Al2As4InLu (space group P4/mmm) | PET-OMAD-S (machine-learned potential) | arithmetic mean of the Voigt and Reuss shear moduli 27.07 GPa | E_VRH 72.58 GPa | elastic tensor component C11 117.7 GPa | elastic tensor component C12 72.57 GPa | elastic tensor component C13 37.21 GPa | elastic tensor component C33 153.4 GPa
CHfNZr (space group P3m1) | PET-OMat-S (machine-learned potential) | arithmetic mean of the Voigt and Reuss shear moduli 144.0 GPa | E_VRH 357.2 GPa | elastic tensor component C11 442.8 GPa | elastic tensor component C12 132.3 GPa | elastic tensor component C13 104.4 GPa | elastic tensor component C33 492.8 GPa
AsGaIn2Sb2 (space group Imm2) | MACE-MPA-0 (machine-learned potential) | arithmetic mean of the Voigt and Reuss shear moduli 19.72 GPa | E_VRH 51.43 GPa | ν (Hill average) 0.304 | empirically estimated Vickers hardness 2.977 GPa | longitudinal wave velocity of the polycrystalline aggregate 3.609 km/s | transverse acoustic velocity vT in polycrystalline form 1.915 km/s
PtSi2Zr (space group Pmma) | PET-OMat-S (machine-learned potential) | arithmetic mean of the Voigt and Reuss shear moduli 56.78 GPa | E_VRH 148.8 GPa | highest zone-center phonon frequency of the computed cell 376.5 1/cm | ν (Hill average) 0.310 | longitudinal wave velocity of the polycrystalline aggregate 4.909 km/s | transverse acoustic velocity vT in polycrystalline form 2.577 km/s
Cu5Cl3Br2 (space group Immm) | GFN1-xTB (tight binding) | arithmetic mean of the Voigt and Reuss shear moduli 23.54 GPa | E_VRH 64.08 GPa | ν (Hill average) 0.361 | longitudinal wave velocity of the polycrystalline aggregate 4.482 km/s | transverse acoustic velocity vT in polycrystalline form 2.089 km/s
ordered Mg0.5Zn0.5Se (space group Pmc21) | MACE-MPA-0 (machine-learned potential) | arithmetic mean of the Voigt and Reuss shear moduli 19.53 GPa | E_VRH 51.75 GPa | ν (Hill average) 0.325 | longitudinal wave velocity of the polycrystalline aggregate 4.321 km/s | transverse acoustic velocity vT in polycrystalline form 2.202 km/s | Debye temperature from elastic constants 249.5 K
ordered Ge0.25Si0.75C (space group P3m1) | DFT-PBEsol | arithmetic mean of the Voigt and Reuss shear moduli 174.1 GPa | E_VRH 411.1 GPa | elastic tensor component C11 470.7 GPa | elastic tensor component C12 112.3 GPa | elastic tensor component C13 61.53 GPa
Ca2ZrTiO6 (space group P4mm) | rigid-ion Morse (force field) (remark: doubtful: it relaxed to a cell whose proportions differ from the given one's by over 8%) | arithmetic mean of the Voigt and Reuss shear moduli 101.4 GPa | E_VRH 256.2 GPa | elastic tensor component C11 372.3 GPa | elastic tensor component C12 80.08 GPa | elastic tensor component C13 87.52 GPa | elastic tensor component C33 370.4 GPa
KCu4In6 (space group P-6m2) | PET-OMAD-S (machine-learned potential) | arithmetic mean of the Voigt and Reuss shear moduli 24.69 GPa | E_VRH 64.50 GPa | elastic tensor component C11 85.75 GPa | elastic tensor component C12 40.96 GPa | elastic tensor component C13 41.00 GPa | elastic tensor component C33 82.48 GPa
As2Ga3Sb (space group P3m1) | MACE-MPA-0 (machine-learned potential) | arithmetic mean of the Voigt and Reuss shear moduli 26.38 GPa | E_VRH 67.64 GPa | elastic tensor component C11 92.79 GPa | elastic tensor component C12 32.82 GPa | elastic tensor component C13 26.81 GPa | elastic tensor component C33 106.9 GPa
MgZr4O8 (space group R-3m) | MACE-MPA-0 (machine-learned potential) | arithmetic mean of the Voigt and Reuss shear moduli 42.28 GPa | E_VRH 111.7 GPa | elastic tensor component C11 214.8 GPa | elastic tensor component C12 92.93 GPa | elastic tensor component C13 50.47 GPa | elastic tensor component C33 149.2 GPa
LuY (space group R-3m) | SevenNet-l3i5 (machine-learned potential) | arithmetic mean of the Voigt and Reuss shear moduli 15.10 GPa | E_VRH 40.48 GPa | total-energy difference E − E_P-6m2 16.49 meV/atom | ν (Hill average) 0.340 | longitudinal wave velocity of the polycrystalline aggregate 2.960 km/s | transverse acoustic velocity vT in polycrystalline form 1.457 km/s
rock salt magnesium selenide (space group Fm-3m) | DFT (r2SCAN) | arithmetic mean of the Voigt and Reuss shear moduli 45.07 GPa | E_VRH 110.5 GPa | elastic tensor component C11 125.5 GPa | elastic tensor component C12 37.94 GPa | elastic tensor component C44 45.96 GPa
Be3Cd3S5Se (space group Cm) | PET-OMat-S (machine-learned potential) | arithmetic mean of the Voigt and Reuss shear moduli 26.88 GPa | E_VRH 70.70 GPa
Pb2ZrTiO6 (space group P4/mmm) | DFT-PBEsol | arithmetic mean of the Voigt and Reuss shear moduli 89.33 GPa | E_VRH 229.8 GPa | elastic tensor component C11 298.3 GPa | elastic tensor component C12 136.2 GPa | elastic tensor component C13 106.7 GPa; vs experiment: PbZr0.5Ti0.5O3 (alloy): shear modulus = 30 GPa (ceramic, sample possibly porous)
CuAu-ordered GaP0.5As0.5 | DFT-PBE | arithmetic mean of the Voigt and Reuss shear moduli 45.92 GPa | E_VRH 112.6 GPa | elastic tensor component C11 138.1 GPa | elastic tensor component C12 21.26 GPa | elastic tensor component C13 46.85 GPa